{"compound": "AgZrSe2", "space_group": "P-3m1", "method": "optB88-vdW", "density of states within about 0.2 eV of the Fermi level [states/eV per atom]": 0.482, "mean Fermi velocity [10⁵ m/s]": 4.451, "shear modulus (Hill average) [GPa]": 21.95, "Young's modulus (Hill average) [GPa]": 59.77, "elastic constant C11 [GPa]": 106.8, "elastic constant C12 [GPa]": 52.27}
{"compound": "AuIn2", "space_group": "P4/nmm", "method": "DFT-LDA", "density of states within about 0.2 eV of the Fermi level [states/eV per atom]": 0.368}
{"compound": "LaRu2GeAs", "space_group": "I4mm", "method": "r2SCAN+SOC", "density of states within about 0.2 eV of the Fermi level [states/eV per atom]": 0.427}
{"compound": "MgCu2Sn2", "space_group": "C2/m", "method": "r2SCAN+SOC", "density of states within about 0.2 eV of the Fermi level [states/eV per atom]": 0.278}
{"compound": "GaGeAs", "space_group": "R-3m", "system": "in the unit cell of GaGeSb", "method": "DFT (PBEsol)", "density of states within about 0.2 eV of the Fermi level [states/eV per atom]": 0.048}
{"compound": "Ag2In", "space_group": "Cm", "method": "WC", "density of states within about 0.2 eV of the Fermi level [states/eV per atom]": 0.310}
{"compound": "TaTiN", "space_group": "P31m", "method": "rSCAN", "density of states within about 0.2 eV of the Fermi level [states/eV per atom]": 0.366}
{"compound": "TiMoRu3Co3", "space_group": "P4mm", "method": "HSEsol+SOC", "density of states within about 0.2 eV of the Fermi level [states/eV per atom]": 0.665}
{"compound": "B2 YZn", "space_group": "Pm-3m", "system": "at 2 GPa", "method": "DFT-LDA", "density of states within about 0.2 eV of the Fermi level [states/eV per atom]": 1.180, "mean Fermi velocity [10⁵ m/s]": 2.699}
{"compound": "HfMo5", "space_group": "P4/mmm", "method": "vdW-DF-cx", "density of states within about 0.2 eV of the Fermi level [states/eV per atom]": 0.529}
{"compound": "MnP-type WP", "space_group": "Pnma", "method": "SCAN", "density of states within about 0.2 eV of the Fermi level [states/eV per atom]": 0.354}
{"compound": "CdGe2SiP4", "space_group": "Fmm2", "method": "DFT (r2SCAN)", "density of states within about 0.2 eV of the Fermi level [states/eV per atom]": 0.077}
{"compound": "MoRuAu", "space_group": "I4mm", "method": "optB88-vdW", "density of states within about 0.2 eV of the Fermi level [states/eV per atom]": 0.916, "mean Fermi velocity [10⁵ m/s]": 2.426}
{"compound": "Nb3Co2In3", "space_group": "P-62m", "method": "DFT-LDA", "density of states within about 0.2 eV of the Fermi level [states/eV per atom]": 0.817, "spin polarisation near the Fermi level [%]": -6.33, "largest spin moment on one atom [μB]": 0.535}
{"compound": "Nb4W3Mo2", "space_group": "P-3m1", "method": "HISS+SOC", "density of states within about 0.2 eV of the Fermi level [states/eV per atom]": 0.456}
{"compound": "InBiO2", "space_group": "P63/mmc", "system": "(11-20) in-plane biaxial strain of -2.4%", "method": "DFT (PBEsol)", "density of states within about 0.2 eV of the Fermi level [states/eV per atom]": 0.148, "mean in-plane stress, positive in tension [GPa]": -5.270}
{"compound": "Mg3Au3Ge", "space_group": "R-3m", "method": "LDA (VWN)", "density of states within about 0.2 eV of the Fermi level [states/eV per atom]": 0.342}
{"compound": "TaRh2Al3", "space_group": "P4mm", "system": "on the lattice of TaAg2Al3", "method": "DFT (PBEsol)", "remark": "doubtful: a control may not isolate what it is meant to, or may not be quite as described", "density of states within about 0.2 eV of the Fermi level [states/eV per atom]": 0.520, "Drude plasma energy (mean over directions) [eV]": 4.019, "Drude plasma energy (in the basal plane) [eV]": 3.843, "Drude plasma energy (along c) [eV]": 4.349, "resistivity times mean free path, ρλ (mean over directions) [10⁻¹⁶ Ω m²]": 14.99, "resistivity times mean free path, ρλ (in the basal plane) [10⁻¹⁶ Ω m²]": 15.40}
{"compound": "LaAu2In2", "space_group": "I4/mmm", "method": "DFT (r2SCAN)", "density of states within about 0.2 eV of the Fermi level [states/eV per atom]": 0.501, "Drude plasma energy (mean over directions) [eV]": 5.260, "Drude plasma energy (in the basal plane) [eV]": 5.681, "Drude plasma energy (along c) [eV]": 4.296, "resistivity times mean free path, ρλ (mean over directions) [10⁻¹⁶ Ω m²]": 13.59, "resistivity times mean free path, ρλ (in the basal plane) [10⁻¹⁶ Ω m²]": 11.65}
{"compound": "InCdSb", "space_group": "P63mc", "method": "DFT (r2SCAN)", "remark": "doubtful", "density of states within about 0.2 eV of the Fermi level [states/eV per atom]": 0.510}
{"compound": "Zr4AgGa", "space_group": "I422", "system": "-2.4% uniaxial strain along [100]", "method": "DFT (r2SCAN)", "density of states within about 0.2 eV of the Fermi level [states/eV per atom]": 1.082, "energy relative to the unstrained cell [meV/atom]": 3.208, "uniaxial stress, positive in tension [GPa]": -1.696}
{"compound": "MgSc3N", "space_group": "Pm-3m", "method": "DFT (PBEsol)", "density of states within about 0.2 eV of the Fermi level [states/eV per atom]": 1.163, "shear modulus (Hill average) [GPa]": 57.31, "Young's modulus (Hill average) [GPa]": 143.5, "elastic constant C11 [GPa]": 145.8, "elastic constant C12 [GPa]": 71.63, "elastic constant C44 [GPa]": 76.75}
{"compound": "Au3Cu", "space_group": "Pmm2", "method": "MS-PBEl", "density of states within about 0.2 eV of the Fermi level [states/eV per atom]": 0.318, "mean Fermi velocity [10⁵ m/s]": 10.55}
{"compound": "Hf2ZrSeTe5", "space_group": "P3m1", "system": "at 6 GPa", "method": "HSE06+D3(BJ)", "density of states within about 0.2 eV of the Fermi level [states/eV per atom]": 0.220}